DFT results

PBEsol+D3 run on Ca4Mg2As2BiSb (Cm) finished: hole effective mass mh* harmonically averaged over directions = 0.373 m_0
r²SCAN run on Mg₂TaN₃ (C2/c), uniaxially strained by +1.5% along [010], zero transverse strain finished: hole effective mass mh* harmonically averaged over directions = 0.609 m_0, strain energy per atom = 1.616 meV atom⁻¹, σ_uniaxial (tensile > 0) = 3.086 GPa
rev-vdW-DF2 run on CO2 (Pnma) finished: hole effective mass mh* harmonically averaged over directions = 3.844 m_0
r2SCAN+D3(BJ) run on Al₂SeSCl₂ (Pm) (remark: doubtful) finished: hole effective mass mh* harmonically averaged over directions = 0.894 m_0
r²SCAN run on BAs (P4₂/mnm), fixed BP cell finished: hole effective mass mh* harmonically averaged over directions = 0.312 m_0
HLE16 run on Sr₃In₂O₆ (I4/mmm), (001) biaxial strain, ε = -0.75% finished: hole effective mass mh* harmonically averaged over directions = 1.445 m_0
mTASK run on GeS₂ (P4₂/nmc), external pressure of 4 GPa finished: hole effective mass mh* harmonically averaged over directions = 1.180 m_0
r²SCAN run on Au₄Ga₄TeSe₇ (Pm) finished: hole effective mass mh* harmonically averaged over directions = 0.452 m_0